We ran PBE on Ta3Ni3BP2 (P-62m) and found that its magnetic moment is 0.00 μ_B/atom.

When Ca3Au4Cd (Im-3m) is calculated with r²SCAN, the ρ is 9.46 g/cm^3, the signed distance to the hull of all other phases (positive above) is 99 meV atom⁻¹, the cohesive energy E_c is 3.28 eV/atom and the DOS at the Fermi level is 0.58 per eV per atom.